DFT results

## clean Cu(110), surface Cu atom (bonded to 7 Cu, and to C and Al of the adsorbate; 0.1 Å above the adsorbate-free surface's top heavy atom; one of 2 alike) beside the adsorbed product of the step AlMe3 → AlMe2* + Me*, coverage 0.93 per nm²
RPBE ΔSCF on r2SCAN+rVV10 geometries results
remark: its lab check passed, but had no case like this; the product may have lower forms
Cu 2p3/2 core-level binding energy relative to EF (calibrated against one experimental peak): 932.74 eV
Cu 2p3/2 CLS relative to the substrate component: -0.07 eV